Computed values

| compound | space group | case | method | remark | result |
|---|---|---|---|---|---|
| gallium aluminum phosphide GaAl₃P₄ | P4̄3m | Bi_Ga center, alloy with ordered site occupancies | r2SCAN with HSE06 band edges | such peaks were too low in GaN | emission peak energy for radiative hole capture in charge state 0 1.06 eV |
| 7 at.% F-doped silica glass (SiOF) modeled as Si₃₆F₈O₆₈ | - | one Xe atom, at one cell's bottleneck, in a ring of 10 Si and 10 O atoms, centred 1.55 Å from the nearest atom of the undisturbed glass, closest contact Xe to F 2.80 Å, at the transition state | r2SCAN+rVV10 | the glass is a bond-switching model | highest harmonic frequency of the guest (host atoms fixed) 150 1/cm; 2nd highest harmonic vibrational wavenumber of the guest in the rigid glass 90 1/cm |
| α-cristobalite SiO₂(101) with a single-silanol density of 4.9 nm⁻² | - | band of the O-H stretch of hydrogen-bonded OH bonded to Si (one mode per cell) at the reacting site after the step Zr-O-H* + HfCl4 → Zr-O-HfCl3* + HCl (earlier: ZrCl4 binds at O-H and loses Cl as HCl, then H2O replaces the grafted group's Cl with OH, releasing HCl (three times)), in-plane cell area of 1.6 nm² | r2SCAN+rVV10 | not checked against measurements; the product may have lower forms | out-of-plane IR intensity per cell 130 km/mol |
| one F atom replacing one O atom in amorphous Ga-Zn oxide (Ga:Zn atomic ratio 1:2) | - | O site originally coordinated by two Ga at 1.86 and 1.88 Å and one Zn at 1.96 Å | HISS | a learned potential made the glass; not checked against measurements; one site in one model; one of its charges may have a lower form | transition level ε(1+/1-) measured down from the CBM -0.17 eV |
| a free-standing (101) film of 5 cation layers cut from tetragonal (P42/nmc) Hf0.5Zr0.5O2 | - | indexed on a 3.6 × 3.6 × 5.2 Å cell, Hf and Zr in alternate planes, with 1 HCl taken up on each face per 45 Å² cell | one-shot HSE06 on r2SCAN+rVV10 orbitals and geometries | not checked against measurements; the bare film is only metastable | reaction energy per HCl taken up by the bare film (negative if exothermic) -1.936 eV |
| glassy Y₂Si₂O₇ | - | one He atom, lowest-energy solute site in one amorphous cell, centred 2.57 Å from the nearest atom of the solute-free host, minimum solute–host separation r(He–O) = 2.59 Å | PBE0-D3(BJ) on r2SCAN+rVV10 geometries | not checked against measurements; a learned potential made the glass | incorporation energy relative to the isolated gas species (negative if bound) 0.04 eV |
| bare Co(0001) | - | C atom (in C5MoO5; bonded to O and Mo; one of 3 alike) of the adsorbed product of the step Mo(CO)6 → Mo(CO)5* + CO*, coverage 1.19 per nm² | r2SCAN on r2SCAN+rVV10 geometries | the product may have lower forms | ground-state QTAIM charge of C 0.91 e; Bader charge of C with the core hole (hole charge included) 0.27 e; ground-state spin moment on the carbon atom 0.01 μ_B; C local spin moment in the core-ionized state 0.17 μ_B; adsorbate Bader electron gain in the core-hole state (overstates charge transfer) 0.95; initial-state ΔBE(C 1s) range across like atoms (max − min) 0.28 eV |
| Ge(110) slab with H atoms on the remaining surface sites | - | those unreacted Ge-H bonds that were held in place (9 per cell) around the step PH3(g) → PH2* + H* (at two bonded surface atoms (bare Ge and bare Ge)), in-plane cell area of 1.4 nm² | finite-field PBEsol | not checked against measurements; another conformer than in r2SCAN+rVV10; the product may have lower forms; each bond is taken as a local mode | total IR int. of their str. modes (after step, out-of-plane E-field) 117 km/mol |
| SiH₃N(CH₃)₂ adsorbed on the Si-terminated Mo₃Si(110) surface pre-covered by 8.9 Cl nm⁻² | - | in-plane cell area 1.35 nm² | RPBE//rev-vdW-DF2 | the same calculation in rev-vdW-DF2 missed its lab check on clean surfaces; it binds differently on the clean surface | ΔE_ads relative to the clean surface (positive = weaker adsorption) 1.22 eV |
| gaseous Ir(C4H6) | - | name: (butadiene)iridium | binary-encounter-Bethe (BEB) theory on G0W0 levels//ωB97X-D3(BJ) | not checked against measurements | total electron-impact ionization cross section Q_ion(8 eV) 0.424 Å²; total electron-impact ionization cross section Q_ion(10 eV) 1.72 Å²; total electron-impact ionization cross section Q_ion(12 eV) 3.27 Å²; total electron-impact ionization cross section Q_ion(15 eV) 5.78 Å²; total electron-impact ionization cross section Q_ion(20 eV) 9.81 Å²; total electron-impact ionization cross section Q_ion(30 eV) 15.1 Å² |
| initially clean monoclinic WO₃(001) with 0.9 O per nm² each replaced by 2 F | - | surface area of 1.08 nm² per cell | RPBE//r2SCAN+rVV10 | - | ΔE_vac vs. the unmodified surface (referenced to the potential deep in the slab) 0.26 eV |
| 4H-SiC | P63mc | In on C's site, 4H polytype, hexagonal (h) C site, charge +1, 2 unpaired electrons | r2SCAN + T-matrix | not checked against measurements; the defect's scattering is probably a little low; a charged defect's resonance can depend on the cell's size; leaves out scattering by the defect's spin or reorientation | frequency of the lowest phonon-scattering resonance, sharp or broad, determined from scattering phase shifts 3.1 THz |
| amorphous In-Zn oxide (In:Zn = 1:3) | - | In atom (bonded to 5 O; to 6 O without the defect; 2.17 Å from the defect) at an O vacancy holding one H (charge -1; as H on metal; the missing O was bonded to 1 In and 3 Zn; nearest metals Zn at 1.5 Å, Zn at 1.9 Å, In at 2.2 Å, Zn at 2.7 Å and Zn at 2.9 Å) | LAK on r2SCAN geometries | such values missed their lab check, which had only other elements; a learned potential made the glass; it may ionize in a larger cell; metals trap two of the electrons, and in HSE06 such forms are almost never as stable as charge +1 | ¹¹⁵In quadrupole coupling C_Q (eQV_zz/h) -259 MHz |
| WC | P-6m2 | free-standing 0.71 nm thick (0001) film, 5 atomic layers, both faces W-terminated, with 6.8 N atoms/nm² adsorbed in an ordered layer on the top face | PBEsol on rescaled r2SCAN geometries | not checked against measurements | E_ads per N atom (vs. ½ N₂, negative = exothermic, ZPE excluded) -2.07 eV |
| aluminum arsenide AlAs | F4̄3m | under (001)[110] shear, all other stress components relaxed | r2SCAN | - | stiffness of the softest long-wavelength acoustic mode at a shear strain of 28% 10.0 GPa |
| gas-phase proton-transfer reaction TaH₃Cl₂ + H₂ → TaH₄Cl + HCl | - | - | ωB97X-D3(BJ) | - | molar reaction entropy ΔrS at T = 298 K and p = 1 bar 30.2 J/(mol K); zero-point vibrational energy contribution to the heat of reaction -0.6 kJ/mol |
| gallium zinc oxide (amorphous, 1 Ga per 5 Zn) | - | Zn atom (bonded to 5 O; 3.36 Å from the defect) at an O vacancy (charge +2; the missing O was bonded to 4 Zn; nearest metals Zn at 1.9 Å, Zn at 2.0 Å, Zn at 2.3 Å, Zn at 2.4 Å and Ga at 2.9 Å) | HSE06 on r2SCAN geometries | such values missed their lab check; a learned potential made the glass | ⁶⁷Zn quadrupole coupling constant (C_Q) 17.5 MHz |
| hydroxylated β-Ga₂O₃(010) at a terminal OH coverage of 5.8 nm⁻² and a bridging OH coverage of 5.8 nm⁻² | - | surface O atom (bonded to 2 Ga, and to Ga of the adsorbate; 1.8 Å below the adsorbate-free surface's top heavy atom) beside the adsorbed product of the step O-GaMe2* + O3 → O-GaMe(OOOMe)* (earlier: GaMe3 binds at O-H and loses Me as CH4), adsorbed at a surface density of 0.73 × 10¹⁴ per cm² | r2SCAN on r2SCAN+rVV10 geometries | the product may have lower forms | ground-state QTAIM charge of O -1.29 e; Bader charge of O with the core hole (hole charge included) -0.78 e |
| indium gallium oxide (amorphous, 1 In per 2 Ga) | - | O atom (bonded to 2 In and 2 Ga; 3.92 Å from the defect) at interstitial H (charge -1; as a hydroxyl; nearest metals Ga at 2.4 Å, In at 2.8 Å, Ga at 2.9 Å, Ga at 3.1 Å and Ga at 3.4 Å) | LAK on r2SCAN geometries | such values missed their lab check; a learned potential made the glass; metals trap two of the electrons, and in HSE06 such forms are almost never as stable as charge +1 | C_Q(¹⁷O) 1.63 MHz |
| gaseous Zr(OEt)3 | - | name: triethoxozirconium | binary-encounter-Bethe (BEB) theory on G0W0 levels//ωB97X-D3(BJ) | not checked against measurements | total electron-impact ionization cross section Q_ion(50 eV) 27.1 Å²; total electron-impact ionization cross section Q_ion(70 eV) 28.8 Å²; total electron-impact ionization cross section Q_ion(100 eV) 28.2 Å²; total electron-impact ionization cross section Q_ion(200 eV) 22.7 Å²; total electron-impact ionization cross section Q_ion(500 eV) 13.5 Å²; total electron-impact ionization cross section Q_ion(1000 eV) 8.19 Å² |
| clean Si(001)-2×1, strained by +1.5% in its plane | - | neutral As atom on Si's site, in-plane supercell area of 2.44 nm² | HSE06-D3(BJ)//r2SCAN+rVV10 | r2SCAN+rVV10 missed its lab check; a carrier lies partly on the slab's underside; its electronic state is in doubt; the reference's carrier lies at the surface, so it depends on that one's depth | segregation energy from the ninth atomic layer to the top atomic layer (negative if favourable) -1.25 eV; E_seg from layer 9 to layer 2, negative if favourable -0.36 eV; layer-9-to-layer-3 segregation energy at a between-row site, negative for favourable segregation -0.07 eV; segregation energy, ninth to third atomic layer beneath a dimer row, negative values favorable -0.33 eV; layer-9-to-layer-4 segregation energy at an under-row site, negative for favourable segregation -0.47 eV; energy to move the atom from the ninth to the sixth atomic layer, negative if favourable -0.14 eV |
| indium zinc oxide (amorphous, 1 In per 2 Zn) | - | In atom (neighbours O at 2.11, 2.11, 2.14, 2.15 and 2.28 Å; nearest metal Zn at 3.05 Å; 2.43 Å from the defect) at an O vacancy (charge +2; the missing O was bonded to 2 In and 2 Zn; nearest metals In at 2.4 Å, In at 2.4 Å, Zn at 2.5 Å, Zn at 2.5 Å and Zn at 2.8 Å) | LAK ΔSCF on r2SCAN geometries | not checked against measurements; a learned potential made the glass; includes a lasting rearrangement of the glass; without the cell's charged background, about 0.2 eV higher per unit of positive charge | ΔEB(In 3d) with respect to the pristine-film In average 0.37 eV |
| gallium zinc oxide (amorphous, 5 Ga per 1 Zn) | - | O atom (neighbours Ga at 1.82 Å (which has 4 O), Ga at 1.85 Å (4 O), Zn at 2.08 Å (4 O)), sample 7, generated by quenching, no defect introduced, smeared by 1 eV, energy axis anchored to the peak position measured for ZnO | r2SCAN with half a core hole | such values missed their lab check; a learned potential made the glass | oxygen K-edge XAS onset (0.25 Mb cross-section threshold) 532.78 eV; centre of gravity of the oxygen K-edge X-ray absorption spectrum over 528–548 eV 538.82 eV; E_peak (O K-edge XAS, peak 1 of 2) 536.7 eV; energy position of oxygen K-edge XANES peak 2 of 2 544.2 eV |
| indium gallium oxide (amorphous, 3 In per 1 Ga) | - | In atom (bonded to 5 O; 3.42 Å from the defect) at an O vacancy holding one H (charge -1; as H on metal; the missing O was bonded to 4 In; nearest metals In at 2.0 Å, In at 2.3 Å, In at 2.3 Å, In at 2.3 Å and In at 3.6 Å) | r2SCAN | such values missed their lab check, which had only other elements; a learned potential made the glass; it may ionize in a larger cell; metals trap two of the electrons, and in HSE06 such forms are almost never as stable as charge +1 | ¹¹⁵In quadrupole coupling C_Q (eQV_zz/h) 299 MHz; quadrupolar asymmetry 0.57 |
| rhombohedral AlF₃ | - | Ag_Al center | HSE06 | this charge state isn't settled | dNN(Ag–F) at q = +2 1.87 Å; off-center displacement of Ag (charge state +2) 0.00 Å; dNN(Ag–F) at q = +1 1.89 Å; off-center displacement of Ag (charge state +1) 0.00 Å; dNN(Ag–F) at q = 0 2.00 Å; off-center displacement of Ag (charge state 0) 0.00 Å |
| N₂* → 2 N* on NH-precovered Ir(211) (9.1 NH/nm²) | - | in-plane cell area 1.09 nm² | optB88-vdW//rev-vdW-DF2 | the same calculation in rev-vdW-DF2 missed its lab check on clean surfaces' barriers; the layer rearranges into a higher form than its reference, and a lower one may exist; the barrier may be too high, as the path starts above the reactants' lowest state | ETS − EIS, with the adsorbed reactant as initial state 2.68 eV |
| zinc-blende GaAs | F4̄3m | Si_Ga-V_Ga, charge 0, spin 1, about C1 symmetry, nucleus: As with 1 Si at 2.36 Å and 2 Ga at 2.46 to 2.48 Å, 3.9 Å from the atom with the most spin | DD-PBE0 on HSE06 geometries | the ground state is unsure; rough, as it's sensitive to the k-mesh; the isotropic part lacks core polarization | Fermi contact hyperfine constant of ⁷⁵As 59.0 MHz; ⁷⁵As anisotropic hyperfine constant b (A∥ = a + 2b) 9.99 MHz |
| PtAl2 | Fm-3m | C trapped at a vacancy of Al, C next to 4 Al and 1 Pt, host Pt displaced off the lattice sites | r2SCAN | not checked against measurements; the lowest interstitial has a host atom off its site, which may take a high barrier to reach; in the undisturbed crystal it would dissolve less, bind to vacancies more strongly and perhaps move faster | binding energy Eb between the vacancy and the C interstitial (zero-point vibrations omitted, positive if binding is favourable) 0.57 eV; vacancy trapping energy of interstitial carbon with zero-point correction (positive when trapping is favorable) 0.56 eV |
| amorphous 4:2:3 indium-gallium-zinc oxide | - | O atom (bonded to 2 In and 2 Zn; 3.34 Å from the defect) at an O vacancy with one H 2.2 Å away (charge -1; as H on metal; the missing O was bonded to 2 In and 2 Ga; the metals nearest to the vacant site are In at 1.5 Å, Zn at 1.7 Å, In at 2.3 Å, Ga at 2.8 Å and Ga at 3.7 Å) | LAK on r2SCAN geometries | such values missed their lab check; a learned potential made the glass; metals trap two of the electrons, and in HSE06 such forms are almost never as stable as charge +1 | C_Q(¹⁷O) -1.53 MHz |
| amorphous 1:3:6 indium-gallium-zinc oxide | - | O vacancy holding one H (charge +1) | r2SCAN | not checked against measurements; a learned potential made the glass; without the cell's charged background, about 0.2 eV higher per unit of positive charge; with the core hole its sign may differ; some sites include a lasting rearrangement of the glass | defect-induced change in the average initial-state 1s binding energy of the same oxygen atoms within 4 Å of the defect (mean across 24 sites) 0.10 eV; initial-state ΔEB(O 1s) (mean for the defect's O neighbors within 4 Å, referenced to the same atoms in the defect-free cell, lowest of 24 sites) -0.07 eV; ΔBE(O 1s) (initial state, with defect minus without for the same atoms, mean over O at r ≤ 4 Å from the defect, max over 24 sites) 0.21 eV |
| c-Si | - | Zn_Si-Crᵢ, charge +1, spin 3/2, about C3v symmetry, nucleus: Si with 4 Si at 2.35 to 2.37 Å, 6.03 Å from the atom with the most spin, mean of 6 alike | HSE06 | may be spin-contaminated; the isotropic part lacks core polarization | ²⁹Si HFC Axx (principal value of smallest magnitude) 1.62 MHz; ²⁹Si principal hyperfine coupling constant (intermediate in magnitude) 1.81 MHz; largest-magnitude principal value of the ²⁹Si hyperfine tensor 4.40 MHz |
| intermediate in the aqueous cleavage of the Si-O bond of Si(CH3)(OH)2-OSiH3 (a cluster model of a low-k organosilicate) by H3PO4 | - | 6 further explicit waters, etchant at 1 mol/L, associative path; at this point: adduct | B3LYP-D4/C-PCM | a structure keeps a stray imaginary mode | d(Si–O) for the bond to the leaving group 2.053 Å |